crystal; space group; system; theory; remark; result
orthorhombic antipolar Hf0.5Zr0.5O2 (space group No. 61, Pbca) containing silicon on 6.25% and cerium on 6.25% of its cation sites; -; stress-free, one quasi-random Hf14Zr14Si2Ce2O64 cell; DFT-PBEsol; not checked against measurements; "smallest pseudocubic lattice constant 5.026 Å; intermediate-length cell edge in the pseudocubic setting 5.084 Å; max(a_pc, b_pc, c_pc) 5.231 Å"
alpha-Al2O3; R-3c, No. 167; substitutional hafnium on the aluminum site next to substitutional zinc on the aluminum site (Hf_Al–Zn_Al), charge -1, spin 1/2, about C1 symmetry; DD-PBE0 on HSE06 geometries; -; "spin population summed over all Al atoms 0.04 electrons; spin population summed over all Hf atoms 0.66 electrons; spin population summed over all O atoms 0.29 electrons; spin population summed over all Zn atoms 0.01 electrons"
amorphous In-Ga-O with In:Ga = 1:1; -; O atom (bonded to 2 In and 1 Ga at 1.80 to 2.16 Å), defect-free, quenched sample 5; DFT-r2SCAN; "such values missed their lab check; a learned potential made the glass"; "¹⁷O quadrupolar coupling constant C_Q 5.30 MHz; quadrupolar asymmetry 0.61"
reaction SiH3CH3* → SiH2CH3* + H* on Ru/Si-terminated CsCl-type RuSi(110) precovered with 14.4 Si per nm²; -; 0.97 nm² cell; RPBE//rev-vdW-DF2; "not checked against measurements; the surface itself rearranges"; reaction energy at infinite separation of the adsorbed species -0.33 eV
tetragonal SrTiO3; I4/mcm; Tc on Ti's site, net spin 0 μB at charge +3 and 1 μB at charge +2; r²SCAN + one-dimensional multiphonon theory with HSE06 coupling; "depends on the cell's size; may include a distortion of the host itself; other routes probably dominate; such values missed their lab check badly, and real capture can be far faster"; direct NMP hole capture cross section, 300 K, charge state +2 2.1e-17 cm²
amorphous In-Zn-O with In:Zn = 1:3; -; "O atom (of a hydroxyl; neighbours Zn at 2.07 Å (which has 4 O), In at 2.22 Å (6 O), In at 2.35 Å (6 O); H at 0.974 Å; 0.97 Å from the defect) at interstitial H (charge +1; as a hydroxyl; nearest metals Zn at 2.4 Å, In at 2.5 Å, Zn at 2.5 Å, In at 2.6 Å and Zn at 3.0 Å)"; LAK with a full core hole on r²SCAN geometries; "such values missed their lab check; a learned potential made the glass"; "chemical shift of the O K absorption edge onset vs. the same atom with the defect absent 2.13 eV; shift in the center of gravity of the O K-edge absorption relative to the same atom without the defect 0.84 eV"
a-InGaZnO (In:Ga:Zn = 2:3:1); -; "Ga atom (bonded to 4 O; 3.45 Å from the defect) at interstitial H (charge -1; as H on metal; nearest metals In at 2.0 Å, In at 2.0 Å, Ga at 2.6 Å, Zn at 3.2 Å and In at 3.3 Å)"; LAK on r²SCAN geometries; "such values missed their lab check; a learned potential made the glass; usually not the lowest form at this charge"; nuclear quadrupole coupling constant C_Q of ⁷¹Ga 9.7 MHz
Ru(0001) with one hcp-bound O atom per four top-layer Ru atoms (2×2 periodicity); -; C atom (bonded to 3 H and Al) of intact adsorbed AlMeCl2, coverage 0.99 per nm²; PBEsol ΔSCF on r²SCAN+rVV10 geometries; "its lab check passed, but had no case like this; the hole is probably overscreened in this small cell"; C 1s core-level binding energy relative to E_F (calibrated against one experimental peak) 283.77 eV
Si3Ge (space group P-4m2) in which N replaces 1.56% of the Ge atoms (1.9×10²⁰ cm⁻³); -; ordered alloy, periodic array of neutral dopants, at the undoped r2SCAN lattice, site symmetry m, no spin-orbit coupling; DFT-r2SCAN; "not checked against measurements; another form is close in energy, and other methods may prefer it"; E_C at 0.33 of ΓZ minus E_CBM (undoped host) 0.189 eV
CH3C(CH2)OH adsorbed on the Ir(100) surface; -; -; optB88-vdW//rev-vdW-DF2; the same calculation in rev-vdW-DF2 missed its lab check on binding energies; "harmonic ΔG_ads at 200 °C, 10 Pa -0.41 eV; harmonic ΔG_ads at 300 °C, 10 Pa -0.12 eV; harmonic ΔG_ads at 400 °C, 10 Pa 0.16 eV"
Al2SbAs; P-4m2, No. 115; substitutional lead on the aluminum site (Pb_Al), an ordered alloy; DD-RSH-CAM; -; "d_NN(Pb–As) at q = +1 2.71 Å; displacement of Pb from the lattice site in charge state +1 0.04 Å; d_NN(Pb–As) at q = -1 2.87 Å; displacement of Pb from the lattice site in charge state -1 0.39 Å"
bare RuO2(110); -; ordered monolayer of the sulfonic acid C8H18O3S (R-SO3H → RSO3* + H*, R = octyl, H* on a surface anion), 5.1 molecules per nm², 2 per cell; optB88-vdW on rev-vdW-DF2 geometries; "not checked against measurements; r2SCAN+rVV10's magnetism here may be an artefact; not every molecule is bonded to the surface; protons moved, so the layer isn't quite the equation's product; without spin, though the layer may be magnetic"; average reaction energy per adsorbate (uncoated surface and gas as reference, negative = favourable) -2.95 eV
gaseous Sn(NH2)Cl; -; -; ωB97X-D3(BJ); -; μ_tot 3.19 D
the reactant complex of the gas-phase ligand exchange BH2Br + AlH3 → BH3 + AlH2Br; -; singlet; ωB97X-D3(BJ); -; "B-Br bond length (bond that breaks during the reaction) 1.97 Å; Mayer bond order of the B–Br bond broken in the reaction 1.15; Al-H bond length (bond that breaks during the reaction) 1.76 Å; Mayer bond order of the Al–H bond broken in the reaction 0.41; separation of the boron and hydrogen atoms between which the reaction forms a bond 1.28 Å; MBO of the B–H bond that forms in the reaction 0.54"
clean C54-TiSi2(001); -; "C atom (in C6O5W; bonded to W, and to 2 Si and 2 Ti of the surface) of reacted W(CO)6 (split into C6O5W (on Si and Ti) and O (on Si and Ti)), coverage 0.64 per nm²"; r²SCAN ΔSCF on r²SCAN+rVV10 geometries; "its lab check passed, but had no case like this; the thin slab distorts; the surface is metastable, as it has a lower form; other products may be lower"; C 1s core-level binding energy relative to E_F (calibrated against one experimental peak) 282.72 eV
Br transport along the Σ11 (113)/[1-10] symmetric tilt grain boundary in face-centred cubic Rh; -; -; DFT-r2SCAN; this method missed its lab check; "diffusion activation energy along [1-10], including any defect formation 2.21 eV; diffusion activation energy along [33-2], including any defect formation 2.86 eV; activation energy in the easiest direction minus the bulk value -0.68 eV; activation energy in the easiest direction minus the bulk value, plus the segregation energy -1.42 eV"
a-HfO2/a-InGaZn4O7 stack; -; "O atom (bonded to 1 H at 0.98 Å, 1 Zn at 1.95 Å and 1 Hf at 2.15 Å; bonded to the added H; 0.2 Å into the amorphous HfO2 from the interface) at an O vacancy with added H (charge +3; 1.0 Å into the amorphous HfO2 from the interface) in a stack"; r²SCAN ΔSCF on HSE06 geometries; "atoms' shifts narrowly missed their lab check; one small model of the interface; includes a wider rearrangement of the stack; atoms move off their sites; the passivant doesn't stay bonded at the defect"; O 1s core-level shift relative to the same atom in the defect-free structure 2.32 eV
N on Si's site with added H near the interface of SiO2 on Si(001) (model 3); -; 3.9 Å into the Si from interface 1; HISS; "one site in one model; not checked against measurements"; "energy required to remove the H atom to a free neutral atom at fixed defect charge 0 3.33 eV; H binding energy with respect to the isolated atom, Fermi energy at the valence-band edge of Si (positive if binding is favourable) 3.28 eV; E_bind (isolated H atom reference, E_F = E_V + E_g/2 of Si, > 0 if bound) 3.33 eV; binding energy referenced to a single H atom in vacuum (n-type limit with E_F at the Si CBM, positive for exothermic binding) 2.94 eV"
α-cristobalite SiO2(101) surface with a single-silanol density of 4.9 nm⁻²; -; "reaction O-WCl4* + N2H4 → O-WCl3(NHNH2)* + HCl (co-reactant's ligand exchange; following O-H* + WCl5 → O-WCl4* + HCl; the grafted W is bonded to one O and one OH of the surface), 1.63 nm² cell"; transition-state theory on r²SCAN+rVV10; "this method missed its lab check on barriers; the products lie above the transition state; the saddle may be that of another motion"; "common logarithm of the rate constant in s⁻¹ for the adsorbed reactant to cross the barrier at 100 °C -3.3; common logarithm of the rate constant in s⁻¹ for the adsorbed reactant to cross the barrier at 200 °C 0.1; common logarithm of the rate constant in s⁻¹ for the adsorbed reactant to cross the barrier at 300 °C 2.4; common logarithm of the rate constant in s⁻¹ for the adsorbed reactant to cross the barrier at 400 °C 4.0"
bare InAs(001)-β2(2×4); -; reaction PH2C(CH3)3(g) → PHC(CH3)3* + H* (dissociative adsorption) at the two atoms of one dimer (bare As and bare As), the dimer is a top one, 2.96 nm² cell; HSE06-D3(BJ)//r²SCAN+rVV10; r2SCAN+rVV10 missed its lab check on barriers; "transition-state energy relative to the separated reactants 0.50 eV; reverse reaction barrier measured from an intermediate 1.43 eV"
interstitial H in amorphous In-Sb oxide (In:Sb = 5:1); -; mean over sites; DFT-HSE06; "a learned potential made the glass; not checked against measurements; only 4 of 12 sites gave a value; a larger cell would probably lower r2SCAN's barrier at most sites"; smallest single-jump barrier for metal-bonded H to form a hydroxyl group, charge state -1 0.71 eV
gas-phase EtCp protonolysis (EtCp)Rh(CO)2 + HCl → RhCl(CO)2 + EtCpH; -; EtCpH: 1-ethylcyclopentadiene; transition-state theory with Eckart tunneling on ωB97M-V//ωB97X-D3(BJ); this method missed its lab check on rates; "high-pressure-limit log₁₀(reaction efficiency per collision) at 100 °C -18.4; high-pressure-limit log₁₀(reaction efficiency per collision) at 200 °C -15.4; high-pressure-limit log₁₀(reaction efficiency per collision) at 300 °C -13.5; high-pressure-limit log₁₀(reaction efficiency per collision) at 400 °C -12.1"
Cu; Fm-3m; solute Ge on the (111) surface, unreconstructed, with the B step (close-packed, with a triangular microfacet), on the vicinal (332) surface with terraces 11.7 Å wide, one Ge per 7.6 Å of step, with Ge as an adatom on the terrace, in an fcc hollow; DFT-PBEsol; "not checked against measurements; on a coarse k-mesh"; energy relative to the most stable adatom site on the terrace 0.00 eV
first transition state in the aqueous cleavage of the Zn-O bond of Zn(OH)(H2O)2-OZn(OH)(H2O)2 (a cluster model of an oxide of In, Ga, Zn or Sn, such as IGZO or ITO) by HF with H3O⁺; -; "3 further explicit waters, etchant at 1 mol/L, its parts already together, a path on which the metal first binds the new group; at this point: Zn-F forms"; ωB97M-V/SMD//B3LYP-D4; -; Wiberg bond order (WBO) of the zinc–oxygen bond to the leaving group 0.18